Computed values

Formula	Space group	Case	Method	Remark	Quadrupole coupling constant e²qQ/h of ⁷⁵As [MHz]	∫(ρ↑ − ρ↓) dV over the atom's Voronoi cell [electrons]
zinc-blende GaAs	F-43m, cubic	O–H complex (O_As–Hᵢ), charge +1, spin 1/2, about Cs symmetry, nucleus: As with 4 Ga at 2.45 to 2.46 Å, 2.45 Å from the atom with the most spin	r2SCAN on HSE06 geometries	this charge is never the stable one	12.5	0.044